amorphous Ga-Zn mixed oxide with a molar Ga-to-Zn ratio of 1:2, O atom (bonded to 4 Zn at 1.93 to 2.08 Å), pristine, quenched model 1; r2SCAN with semicore states (remark: such values missed their lab check; a learned potential made the glass; the sign means little, as η is near 1); ¹⁷O quadrupolar coupling constant C_Q 2.07 MHz
CH3CHOH_ads on cobalt (0001); optB88-vdW//rev-vdW-DF2 (remark: the same calculation in rev-vdW-DF2 missed its lab check); reaction energy to form it from the gases CH4, H2O and H2 1.67 eV
Co(CH3CH(CH3)NCHCNCH(CH3)CH3)(iPr-dad) adsorbed on Co/Si-terminated CoSi(100), iPr-dad: 1,4-diisopropyl-1,4-diazabutadiene; rev-vdW-DF2; shortest Co-Si distance (adsorbate Co, surface Si) 2.29 Å; shortest adsorbate-surface Co-Co bond length 2.61 Å; shortest N-Si distance (adsorbate N, surface Si) 1.82 Å; shortest N-Co distance (adsorbate N, surface Co) 1.91 Å; shortest C-Si distance (adsorbate C, surface Si) 1.89 Å; d_max(C-C) within the adsorbate 1.53 Å
one Nb atom on a substrate-free 1H-WS2 single layer with an isolated S vacancy in the upper atomic plane of S; rev-vdW-DF2 on r2SCAN+rVV10 geometries (remark: not checked against measurements; from below, a trap on the path costs more to leave); penetration barrier from above, relative to the landing site 4.34 eV; activation energy for passing through the sheet from below, starting from the landing site 1.38 eV
methylated amorphous SiO2 (a model of SiOCH), with 2.8 Si-CH3 and 1.4 OH per nm², reaction Mo(MeCp)(CO)2(NO) → Mo(MeCp)(CO)(NO)* + CO (Mo(MeCp)(CO)2(NO) = dicarbonyl(methylcyclopentadienyl)(nitrosyl)molybdenum), 1.45 nm² cell, gas at 10 Pa; transition-state theory on ωB97M-V//r2SCAN+rVV10 (remark: r2SCAN+rVV10 missed its lab check on sticking probabilities; from a constrained structure, not a true saddle; one patch of a glass that a learned potential made; the slab may have a lower form; with estimated vibrations); log10 of the net rate per site in s⁻¹ at 150 °C, for this reaction in the absence of competing ones -12.5; log10 of the net rate per site in s⁻¹ at 250 °C, for this reaction in the absence of competing ones -10.5; log10 of the net rate per site in s⁻¹ at 350 °C, for this reaction in the absence of competing ones -9.2; log10 of the net rate per site in s⁻¹ at 450 °C, for this reaction in the absence of competing ones -8.1
wurtzite GaN (space group P63mc), Ga on N's site, charge +1, spin 3/2, about C3v symmetry, nucleus: Ga with 4 N at 1.92 to 1.96 Å, 4.94 Å from the atom with the most spin, mean of 3 alike; HSE06 hybrid DFT; nuclear quadrupole coupling constant (NQCC) of gallium-69 -10.8 MHz; η 0.70; integrated spin magnetization in the atom's Voronoi volume 0.007 electrons; atomic s spin population ρs (PAW sphere) 0.001 electrons; p-orbital spin population in the atom's PAW sphere 0.005 electrons; d-projected spin magnetization within the atom's PAW sphere 0.002 electrons
α-aluminum(III) oxide (space group R-3c), S interstitial (S(i)), ground-state configuration along the migration path; DFT (PBEsol) (remark: a rival form or path lies close; not checked against measurements); algebraically smallest eigenvalue of Pij, the elastic dipole tensor, in the +2 charge state with EF at the valence-band edge (positive if the crystal expands) 24.5 eV; P2 (principal elastic dipole components ordered P1 ≤ P2 ≤ P3, positive = expansive), q = +2, EF = E_VBM 24.5 eV; largest elastic dipole eigenvalue at charge +2, Fermi energy at the valence-band maximum (positive if the lattice expands) 39.4 eV
c-elemental silicon, Zr interstitial (Zr(i)), charge 0, spin 1, about C3v symmetry, nucleus: Zr with 10 Si at 2.48 to 2.83 Å, part of the defect and with the most spin; HSE06 hybrid DFT (remark: hardly checked against measurements for such a metal; the ground state is unsure; not fully relaxed; much of the isotropic part may be the PAW potential's error; the isotropic part is numerically unsure by about 3 MHz; the orbital term is left out, and may be large; the isotropic part lacks core polarization); A(⁹¹Zr) principal value (smallest in magnitude) 20.5 MHz; intermediate-magnitude principal value of the ⁹¹Zr hyperfine tensor 20.5 MHz; zirconium-91 principal hyperfine coupling (largest in magnitude) 29.3 MHz
amorphous In-Zn mixed oxide with a molar In-to-Zn ratio of 1:1, In atom (neighbours O at 2.10, 2.12, 2.13 and 2.14 Å; nearest metal Zn at 3.22 Å; 2.0 Å from the defect) with the most spin in its sphere at an O vacancy (charge +1; the missing O was bonded to 2 In and 2 Zn; nearest metals Zn at 1.9 Å, In at 2.0 Å, In at 2.1 Å, Zn at 2.3 Å and Zn at 3.1 Å); HSE06 on r2SCAN geometries (remark: not checked against measurements; a learned potential made the glass; it may ionize in a larger cell; this method's Ga and In couplings were 30 to 70% too small in two measured radicals; the isotropic part lacks core polarization; this form is never the stable one in HSE06); ¹¹⁵In hyperfine tensor average (Axx + Ayy + Azz)/3 1242 MHz; smallest-magnitude principal value of the ¹¹⁵In hyperfine tensor 1200 MHz; intermediate-magnitude principal value of the ¹¹⁵In hyperfine tensor 1201 MHz; ¹¹⁵In HFCC (largest-magnitude principal component) 1325 MHz
elementary step C2H5* → C2H4* + H* on the Al-terminated (001) surface of θ-phase CuAl2 at a preadsorbed O coverage of 10.9 nm⁻², simulation cell of 1.46 nm² in the surface plane; RPBE//rev-vdW-DF2 (remark: the surface itself rearranges; an adsorbed state may be short-lived; the layer has a lower arrangement that the search missed; may include a further rebuilding of the surface); activation barrier relative to the adsorbed reactant 1.57 eV
step in which adsorbed CH2CH2OH and adsorbed O react to give adsorbed CHCH2OH and adsorbed OH on Ru(0001); rev-vdW-DF2 (remark: not checked against measurements); ΔEr (each adsorbed species calculated separately) 0.46 eV
oxygen interstitial (O_i) in low-density amorphous InGaZnO4, density 5.24 g/cc, site with a peroxo bridge for q = 0, linking two Ga (1.94, 1.97 Å) on one O to Zn (1.97 Å) and In (2.34 Å) on the other; HISS (remark: a learned potential made the glass; not checked against measurements, and a related check on crystals missed; a single hole may be bound too weakly; one site in one model; includes a lasting rearrangement of the glass); correlation energy U including structural relaxation -0.12 eV